DFT results

1. non-crystalline InGaZnO4 formed by cooling at 3 kelvin per picosecond, Ga atom (neighbours O at 1.82, 1.82 and 1.85 Å; nearest metal Ga at 2.90 Å; 2.4 Å from the defect) at an O vacancy holding one H (charge 0; as H on metal; the missing O was bonded to 1 In, 1 Ga and 1 Zn; nearest metals Zn at 1.7 Å, In at 2.0 Å, Ga at 2.4 Å, Ga at 3.4 Å and Ga at 3.6 Å): LAK on r2SCAN geometries (remark: not checked against measurements; a learned potential made the glass; the isotropic part lacks core polarization; this form is never the stable one in HSE06) Ga-69 isotropic HFCC 740 MHz, principal ⁶⁹Ga hyperfine coupling constant of smallest magnitude 686 MHz, ⁶⁹Ga hyperfine tensor eigenvalue of second-largest magnitude 693 MHz, largest-magnitude ⁶⁹Ga A-tensor principal component 840 MHz
2. amorphous Ga2O3, Ga atom (neighbours O at 1.84, 1.86 and 1.89 Å; H at 1.81 Å; nearest metal Ga at 2.73 Å; 1.75 Å from the defect) at an O vacancy holding one H (charge 0; as H on metal; the missing O was bonded to 3 Ga; nearest metals Ga at 1.7 Å, Ga at 1.8 Å, Ga at 1.9 Å, Ga at 3.3 Å and Ga at 3.3 Å): r²SCAN (remark: not checked against measurements; a learned potential made the glass; this method's Ga and In couplings were 30 to 70% too small in two measured radicals; the isotropic part lacks core polarization; this form is never the stable one in HSE06) Ga-69 isotropic HFCC 329 MHz, principal ⁶⁹Ga hyperfine coupling constant of smallest magnitude 306 MHz, ⁶⁹Ga hyperfine tensor eigenvalue of second-largest magnitude 308 MHz, largest-magnitude ⁶⁹Ga A-tensor principal component 373 MHz